Simulation summary

We ran PET-OMAD-S (machine-learned potential) on the (110) facet of Mg1 Mo1 Ti2 [P4/mmm] (film thickness 11.4 Å) and found that its surface energy is 1.70 J/m2.
When the (110) surface of TaRu5Si4 [P4/mmm] (8.2 Å film) is calculated with PBEsol, the surface energy is 2.31 J/m2.
When the (100) facet of ordered GaP₀.₄As₀.₄Sb₀.₂ [C2] (film thickness 17.9 Å) is calculated with r2SCAN, the surface energy is 1.10 J/m2.
We ran HSE06 on the (10-10) surface of Zr3RhGa5 [P-62m] (22.9 Å film) (remark: doubtful: it includes the strain energy of another functional's geometry) and found that its surface energy is 1.56 J/m2.
When the (100) facet of Cu3 Pt1 [I4/mmm] (film thickness 3.7 Å) is calculated with MEAM (force field), the surface energy is 1.61 J/m2.
When the (110) surface of Cd2SSe [I41/amd] (7.8 Å film) is calculated with PBEsol, the surface energy is 0.57 J/m2.
We ran PBEsol on the (110) facet of Ag1 Co1 Cu4 [P4mm] (film thickness 7.3 Å) and found that its surface energy is 1.66 J/m2.
We ran HSE06 on the (100) facet of ordered Mg₀.₂Zn₀.₈S₀.₈Se₀.₂ [Imm2] (film thickness 5.8 Å) and found that its surface energy is 0.50 J/m2.
When the (112̄0) facet of Co6 Fe1 Pd1 [P3m1] (film thickness 3.8 Å) is calculated with r2SCAN, the surface energy is 2.23 J/m2.
When the (101̄0) facet of Al2 As1 In1 P2 [P6₃mc] (film thickness 3.5 Å) is calculated with r2SCAN, the surface energy is 0.56 J/m2.
We ran PBEsol on the (110) facet of Ir4 Nb5 Pd1 [P4/mmm] (film thickness 6.0 Å) and found that its surface energy is 2.81 J/m2.
We ran r2SCAN+rVV10 on the (110) surface of NiCuAl2 [Fm-3m] (10.3 Å film) and found that its surface energy is 1.68 J/m2.
We ran PBEsol on the (101) facet of Cu1 In4 Ni1 [P4/mmm] (film thickness 10.7 Å) and found that its surface energy is 0.96 J/m2.
We ran LDA on the (112̄0) facet of Cl6 Cr1 Rb1 V1 [P312] (film thickness 9.3 Å) (remark: doubtful: it includes the strain energy of another functional's geometry) and found that its surface energy is 0.44 J/m2.
When the (10-10) surface of TiNb2Zn6 [P6/mmm] (6.3 Å film) is calculated with TM (remark: doubtful: it includes the strain energy of another functional's geometry), the surface energy is 2.17 J/m2.
When the (100) facet of Mg2 S2 Se1 Zn1 [Cmc2₁] (film thickness 17.9 Å) is calculated with r2SCAN+D4, the surface energy is 0.72 J/m2.
When the (110) surface of SrMg2CrN4 [Pmn21] (8.8 Å film) is calculated with HSE06, the surface energy is 1.02 J/m2.
We ran r2SCAN on the (101) facet of Mg4 Ni1 Sc5 [P4/mmm] (film thickness 12.6 Å) and found that its surface energy is 1.24 J/m2.
When the (100) surface of Ca6ZnGa [I4/mmm] (7.8 Å film) is calculated with LDA (remark: doubtful: it includes the strain energy of another functional's geometry), the surface energy is 0.65 J/m2.
When the (110) facet of Cu2 Mg1 Sc1 [Fm3̄m] (film thickness 6.7 Å) is calculated with HSE06 (remark: doubtful: it includes the strain energy of another functional's geometry), the surface energy is 1.25 J/m2.
When the (110) facet of Ir5 Ru1 [P4/mmm] (film thickness 5.7 Å) is calculated with PBEsol, the surface energy is 3.39 J/m2.
When the (112̄0) facet of Co5 Cu2 [R3̄m] (film thickness 6.2 Å) is calculated with PBEsol, the surface energy is 2.62 J/m2.
We ran mBEEF on the (100) facet of Cu5 Rh2 [C2/c] (film thickness 11.4 Å) (remark: doubtful: it includes the strain energy of another functional's geometry) and found that its surface energy is 1.58 J/m2.
We ran PBEsol on the (112̄0) facet of K1 S2 Tb1 [R3̄m] (film thickness 4.0 Å) (remark: doubtful: the run may have ended in a false, metastable or unconverged electronic or spin state) and found that its surface energy is 0.61 J/m2.
When the (100) facet of ordered Cs₀.₅Rb₀.₅BrF [I4mm] (film thickness 10.4 Å) is calculated with LDA (remark: doubtful: it includes the strain energy of another functional's geometry), the surface energy is 0.30 J/m2.
When the (110) surface of TiNi4Al5 [P4/mmm] (6.0 Å film) is calculated with HSE06 (remark: doubtful: it includes the strain energy of another functional's geometry), the surface energy is 1.82 J/m2.
When the (010) surface of Th2Al2C3 [Pnnm] (11.5 Å film) is calculated with HSE06 (remark: doubtful: it includes the strain energy of another functional's geometry), the surface energy is 2.18 J/m2.
We ran LDA on the (112̄0) facet of Na1 Se1 [P6₃/mmc] (film thickness 11.6 Å) (remark: doubtful: it includes the strain energy of another functional's geometry) and found that its surface energy is 0.45 J/m2.
We ran EAM (force field) on the (001) facet of Pd8 Pt1 [I4/mmm] (film thickness 3.9 Å) and found that its surface energy is 1.77 J/m2.
We ran PBEsol on the (100) facet of Ni1 Pt3 [I4/mmm] (film thickness 7.7 Å) and found that its surface energy is 2.29 J/m2.
We ran r2SCAN on the (100) facet of Al1 Au1 Ta1 [P4/nmm] (film thickness 8.5 Å) and found that its surface energy is 1.97 J/m2.
We ran mBEEF on the (100) facet of In2 O5 Sr2 [C2/m] (film thickness 14.4 Å) (remark: doubtful: it includes the strain energy of another functional's geometry) and found that its surface energy is 0.54 J/m2.